First-principles data

Crystal & Symmetry & System & Functional & Remark & Result & measured \\
\hline
tetragonal InAu$_{2}$N & #123 & - & SevenNet-l3i5 (machine-learned potential) & doubtful: it relaxed to a cell whose proportions differ from the given one's by over 8% & lowest optical phonon at the zone centre (negative if imaginary) -37.71 cm⁻¹ & - \\
La2O3 & P6/mmm & -2% biaxial strain in the (0001) plane & PBEsol & - & lowest optical phonon at the zone centre (negative if imaginary) 81.71 cm⁻¹; mean electronic relative permittivity 3.776; long-wavelength refractive index (mean over directions) 1.943 & unstrained La2O3 (P-3m1): electronic permittivity 4 (refractive index squared), refractive index 1.89 (at 2000 nm) \\